Calculated properties

At the r²SCAN level, KYCdN$_2$ (No. 115) shows a polycrystalline shear modulus in the Voigt-Reuss-Hill approximation of 20.54 GPa, a Young's modulus E in the Hill approximation of 53.30 GPa, a second-order elastic constant C$_{11}$ of 104.2 GPa, a second-order elastic constant C$_{12}$ of 59.58 GPa, a second-order elastic constant C$_{13}$ of 10.48 GPa and a second-order elastic constant C$_{33}$ of 60.41 GPa.
At the PET-OMAD-S (machine-learned potential) level, Ta$_5$NbN$_3$ (No. 8) shows a polycrystalline shear modulus in the Voigt-Reuss-Hill approximation of 122.5 GPa, a Young's modulus E in the Hill approximation of 317.6 GPa, a frequency of the highest optical mode at Γ in the computed cell of 609.0 cm^-1, a mixing enthalpy with respect to P$\bar{3}$1m Nb$_2$N and P$\bar{3}$1m Ta$_2$N of -4.476 meV atom⁻¹, a Poisson's ratio (Voigt–Reuss–Hill average) of 0.297 and a polycrystalline longitudinal elastic wave velocity v$_l$ of 5.385 km s⁻¹.